{"formula": "Sc-doped polar orthorhombic ZrO2 (Pca2₁) with Sc on 6.25% of cation sites and charge-compensating vacancies on 1.56% of O sites", "case": "(111) film at +1% biaxial strain, one quasi-random Zr30Sc2O63 cell, lowest unconstrained path found for polarization reversal in 32 formula units", "xc": "PBEsol", "remark": "not checked against measurements", "energy barrier for polarization reversal [meV per formula unit]": 26.3}
{"formula": "c-elemental silicon", "case": "B_Si-Fe_i, charge +1, spin 2, about Cs symmetry, nucleus: Si with 1 B at 2.14 Å, 3 Si at 2.37 to 2.45 Å and 1 Fe at 2.64 Å, 2.64 Å from the atom with the most spin", "xc": "DD-PBE0 on HSE06 geometries", "N↑ − N↓ in the atom's Voronoi cell [electrons]": 0.019}
{"formula": "fluorosilicate glass (SiOF) with 7% F (modelled as Si36F8O68)", "case": "reaction Si-O + NH3 → Si-NH2 + H-O of one molecule with one Si-O bond, at one 1.63 Å bond picked for a low transition state and for a low product, with the attacked Si bonded to 4 O, and the leaving O to 2 Si at an angle of 123° to the bond", "xc": "r2SCAN+rVV10", "remark": "this method missed its lab check on reaction energies; the glass is a bond-switching model", "ΔrG at 25 °C and gas partial pressures of 1 bar each [eV]": 0.47, "ΔrG at 400 °C and gas partial pressures of 1 bar each [eV]": 1.09, "ΔrG at 900 °C and gas partial pressures of 1 bar each [eV]": 1.87}
{"formula": "near-interface Zn_Hf in an a-HfO2/a-InGaZn4O7 stack", "case": "1.0 Å into the amorphous HfO2 from interface 1, at a site bonded to 5 O", "xc": "HSE06", "remark": "one site in one model", "net spin moment of the cell at charge +1 [Bohr magnetons]": 1, "nearest-neighbor distance of the Zn atom, to O, charge state +1 [Å]": 1.958, "intrinsic atomic orbital (IAO) partial charge of Zn in charge state +1 [e]": 1.49, "maximum Hirshfeld spin moment on a single atom (O), charge state +1 [Bohr magnetons]": 0.58}
{"formula": "Ru(0001), with a quarter layer of O in hcp hollows (2×2)", "case": "O atom (bonded to C and Hf, and to Ru of the surface; one of 2 alike) of intact adsorbed Hf(OMe)4, coverage 0.99 per nm²", "xc": "r2SCAN on r2SCAN+rVV10 geometries", "initial-state Bader charge of O (no core hole) [e]": -1.17, "final-state partial charge on O from Bader analysis, including the charge of the core hole [e]": -0.73, "increase in the adsorbate's Bader electron population with the core hole (an overestimate of the charge transfer)": 0.45}
{"formula": "gaseous LuOF", "case": "name: fluorooxolutetium", "xc": "ωB97X-D3(BJ)", "Lu partial atomic charge (Hirshfeld) [e]": 1.03, "O partial atomic charge (Hirshfeld) [e]": -0.64, "F partial atomic charge (Hirshfeld) [e]": -0.39}
{"formula": "NiAl (nickel monoaluminide)", "sg": "Pm-3m", "case": "P_i, under 1 bar each of PH3 and H2, if no compound forms", "xc": "PBEsol on rescaled r2SCAN geometries", "remark": "not checked against measurements", "log₁₀ ceq (dissolved P atoms per host atom, T = 100 °C)": -48.6, "log₁₀ ceq (dissolved P atoms per host atom, T = 400 °C)": -26.3, "log₁₀ ceq (dissolved P atoms per host atom, T = 800 °C)": -15.7}
{"formula": "gas-phase ion-pair formation e⁻ + InH(OtBu) → InH⁻ + OtBu⁺ (rearranged) + e⁻", "xc": "r2SCAN-D4//ωB97X-D3(BJ)", "remark": "not checked against measurements", "thermodynamic threshold (T = 0 K) [eV]": 7.48}
{"formula": "wurtzite CdSe", "sg": "P63mc", "case": "interstitial Mg", "xc": "r2SCAN+rVV10 with HSE06 band edges", "remark": "a further charge may be stable; a lower state may be missing", "highest stable charge state [e]": 2, "lowest thermodynamically stable charge state [e]": 0.00}
{"formula": "polar Pca2₁ phase of HfO2 with 12.5 cat.% Ti", "case": "(001) film at 0% biaxial strain, one quasi-random Hf28Ti4O64 cell", "xc": "PBEsol", "remark": "not checked against measurements", "average clamped static dielectric constant": 27.0, "out-of-plane static dielectric constant at fixed strain": 27.5, "average high-frequency dielectric constant ε∞": 5.45, "static dielectric constant along the long a axis at fixed strain": 23.5, "κ along b (static, fixed strain)": 29.9, "ε33^S (static, polar axis c)": 27.5}
{"formula": "the gas-phase ion-pair formation e⁻ + GeCl2(OiPr) → GeCl2⁻ + OiPr⁺ (rearranged) + e⁻", "xc": "PBE0-D3(BJ)//ωB97X-D3(BJ)", "remark": "not checked against measurements", "thermodynamic threshold (T = 0 K) [eV]": 5.91}
{"formula": "(001)-oriented polar orthorhombic Hf0.5Zr0.5O2 (space group Pca2_1) between short-circuited (110)-oriented rhodium electrodes", "case": "8 cation planes thick, ordered alloy, fcc Rh strained to fit the film, abrupt single-domain model, polarization counted from cubic fluorite, planes counted from the interface that the polarization points away from", "xc": "r2SCAN+rVV10", "remark": "not checked against measurements", "DOS at the Fermi level in cation layer 7 [per eV per cation]": 0.0049, "DOS at the Fermi level in cation layer 8 [per eV per cation]": 0.085}